Computed values

Within PBEsol, the band of the symmetric Al-O stretch of O bonded to two Al and Hf (mixed with the Hf-O stretch of O bonded to two Al and Hf; skeletal bend at Al bonded to six O; one mode per cell) at the reacting site after the step O-H* + Hf(OMe)4 → O-Hf(OMe)3* + MeOH on hydroxylated α-Al2O3(0001), with 15.3 bridging OH per nm² (1.4 nm² cell) (remark: not checked against measurements; the product may have lower forms; less sure, as it couples to atoms that were held; rough, from few k-points) is found to have an IR intensity per cell summed over both in-plane directions of 400 km/mol.

The band of the scissor of BH2 bonded to Si (one mode per cell) at the reacting site after the step BH3(g) → BH2* + H* (at an adatom and the nearest rest atom (bare Si and bare Si)) on clean Si(111)-2×2 with adatoms (1.5 nm² surface cell) was studied in PBEsol (remark: not checked against measurements; the product may have lower forms), where its infrared intensity per cell for polarization perpendicular to the surface equals 2.5 km/mol.

Within rev-vdW-DF2, the band of the C-C stretch of CH bonded to two C and Hf (mixed with the bend of CH bonded to two C and Hf; the highest in wavenumber of 3 such; 2 modes per cell) at the reacting site after the step O-H* + Hf(MeCp)2Me(OMe) → O-Hf(MeCp)2(OMe)* + CH4 on (101)-oriented alpha-cristobalite SiO2 with 4.9 Q3 Si-OH surface sites per nm² (1.6 nm² surface cell) (remark: not checked against measurements; the product may have lower forms) is found to have an infrared intensity per cell for polarization perpendicular to the surface of 1.3 km/mol.

Within rev-vdW-DF2, the band of the antisymmetric C-H stretch of CH3 bonded to N (the 3rd highest in wavenumber of 3 such; 4 modes per cell) at the reacting site after the step N-H* + HfCp(NMe2)3 → N-Hf(C5H5)(NMe2)2* + HNMe2 on β-Si3N4(0001) surface terminated with 6.0 NH2 and 6.0 NH per nm² (1.5 nm² surface cell) (remark: not checked against measurements; the product may have lower forms) is found to have an infrared intensity per cell for polarization perpendicular to the surface of 21 km/mol.

Within r²SCAN+rVV10, the band of the antisymmetric Mo-O stretch of O bonded to Mo (mixed with the twist of NH2 bonded to Al and Mo; one mode per cell) at the reacting site after the step N-H* + MoO2Cl2 → N-MoO2Cl* + HCl on NH2/H-terminated AlN(10-10) (one NH2 on each surface Al, one H on each surface N) (0.9 nm² surface cell) (remark: not checked against measurements; the product may have lower forms) is found to have an infrared intensity per cell for polarization perpendicular to the surface of 6.4 km/mol.

Within rev-vdW-DF2, the band of the bend of OH bonded to two Hf (the 2nd highest in wavenumber of 5 such; 2 modes per cell) at the reacting site after the step (O)2HfCl2* + H2O → (O)2HfCl(OH)* + HCl (earlier: HfCl4 binds at O-H and loses Cl as HCl, then the grafted group loses Cl as HCl to another O-H) on hydroxylated (-111) face of monoclinic-phase HfO2 with singly coordinated OH at 2.3 nm⁻² and bridging OH at 2.3 nm⁻² (1.3 nm² surface cell) (remark: not checked against measurements; the product may have lower forms) is found to have an infrared intensity per cell for polarization perpendicular to the surface of 50 km/mol.

The band of the skeletal bend at N bonded to two C, Hf and Ru (the lower in wavenumber of 2 such; one mode per cell) at the reacting site after the step Hf(NMe2)4 → Hf(NMe2)3* + NMe2* on pristine Ru(0001) slab (1.0 nm² surface cell) was studied in PBEsol (remark: not checked against measurements; the product may have lower forms), where its infrared intensity per cell for polarization perpendicular to the surface equals 0.2 km/mol.

Within PBEsol, the band of the skeletal bend at Hf bonded to three N and O (mixed with the torsion of CH3 bonded to N; skeletal bend at N bonded to two C and Hf; one mode per cell) at the reacting site after the step O-H* + Hf(NMe2)4 → O-Hf(NMe2)3* + HNMe2 on (2×1)-reconstructed Ge(100) surface with each dimer capped by one OH and one H and all OH on the same side of the row (1.3 nm² surface cell) (remark: not checked against measurements; the product may have lower forms) is found to have an infrared intensity per cell for polarization perpendicular to the surface of 11 km/mol.